DFT results

formula & space group & case & theory & result \\
\hline
ordered CdGe₀.₅Si₀.₅P₂ & #82 & - & r²SCAN+rVV10 & shear modulus of elasticity 40 GPa; Young's modulus (Y) 103 GPa \\
parascandolaite (potassium magnesium fluoride) & - & - & an optimally tuned hybrid & computed band gap Eg 13.2 eV \\
antiperovskite MgCo₃C & - & (111) surface plane & r2SCAN & vacuum work function 4.6 eV \\
Fe₆Ga₂B & #189 & (101̄0) surface plane & r2SCAN & E_surf 1.8 J/m^2 \\
BaMg2O3 & Cmc21 & - & HSE06 & computed lowest direct bandgap 5.18 eV \\
LiBaP & P63/mmc & - & AFQMC on cohesion (with the RPA's size correction) & AFQMC cohesive energy 3.44 eV per atom; correlation fraction of the cohesive energy (E_coh^corr/E_coh) 40.1 % \\
Ca₄MgO₅ & #12 & - & GW (G0W0@r²SCAN) & computed band gap Eg 6.8 eV \\
VNiGe & #62 & (112) surface plane & r2SCAN & vacuum work function 4.7 eV \\